HfO2, (100) film, about 10 Å thick, with Se for the outermost O | HSE06@PBE | electron affinity 4.4 eV
ScN, (001) film, about 9 Å thick | HSEsol | electron affinity 3.1 eV
ZrHf₂SeS₅, neutral Hf on the Zr site (Hf_Zr) in a sheet, supercell size: 36 atoms | HSE03 | electron affinity 5.0 eV
GeSi₃(010) slab (Imm2), film thickness: 6.4 Å, termination: H | rev-vdW-DF2 | electron affinity 3.5 eV